| formula | symmetry | case | functional | remark | energy of substitution [eV] |
|---|---|---|---|---|---|
| rhombohedral Ti5W3C4 | R3m | vanadium-for-W substitution (site 3 of 3), 1 out of 12 | DFT-r2SCAN | - | -0.5 |
| ZrNbO4F | P2221 | La substituting for Zr, 1 in 4 | DFT-r2SCAN | - | 2.5 |
| triclinic Sr4Hf3ZrO12 | P-1 | N-for-O substitution (site 6 of 6), 1 out of 24 | DFT-PBEsol | - | 5.6 |
| MoSi2-type Cr2Al | - | Zr-for-Cr substitution, 1 out of 18 | DFT-r2SCAN | - | 1.4 |
| rhombohedral La6Rh2CoAu | R3 | Pt-for-Rh substitution (next to 1 Au and 6 La), 1 out of 8 | r2SCAN+SOC | doubtful: it includes the strain energy of another functional's geometry | -0.7 |
| rhombohedral BaCa3Ir | R-3m | K-for-Ba substitution, 1 out of 7 | DFT-r2SCAN | - | 0.3 |
| inverse Heusler Fe2CoGe | - | Sc-for-Fe substitution (next to 4 Fe and 4 Ge), 1 out of 16 | DFT-PBEsol | - | 0.5 |
| tetragonal Ca2IrPd3Sn4 | P-4m2 | In-for-Sn substitution (site 1 of 3), 1 out of 16 | DFT-HSE06 | - | -0.1 |
| AuIn2 | Fm-3m | As substituting for Au, 1 in 8 | r2SCAN+D3(BJ)-ATM | doubtful | 1.1 |
| monoclinic Mg2Ge2PAs3 | C2 | Si-for-Ge substitution, 1 out of 8 | DFT-PBEsol | - | -0.3 |
| Ca3Ag2Al9 | C2/m | Ge substituting for Al (8-fold site), 1 in 18 | MS-PBEl | doubtful: it includes the strain energy of another functional's geometry | 0.1 |
| rhombohedral Hf7C3 | R-3m | Nb-for-Hf substitution (site 2 of 4), 1 out of 28 | DFT-PBEsol | - | 0.3 |
| rhombohedral Cu4Zn3 | R-3 | Ga-for-Zn substitution, 1 out of 12 | BEEF-vdW | doubtful: it includes the strain energy of another functional's geometry | -0.1 |
| monoclinic MgTiTa2O8 | C2 | Al-for-Ti substitution, 1 out of 4 | DFT-r2SCAN | - | 3.1 |
| La2PtCu3Al4 | P-4m2 | Cd substituting for Al (site 2 of 3), 1 in 16 | r2SCAN+SOC | - | 0.7 |
| CuAu-type NbIr | - | Pd-for-Nb substitution, 1 out of 16 | DFT-PBEsol | doubtful | 0.5 |